DFT results

Formula & Symmetry & System & Theory & Remark & Highest optical phonon frequency at Γ [cm-1] \\
\hline
tetragonal ordered Sn$_{0.1}$Ge$_{0.3}$Si$_{0.6}$ & I$\bar{4}$m2 & [110] axis strained uniaxially by -2% & DFT (PBEsol) & without LO-TO splitting & 471 \\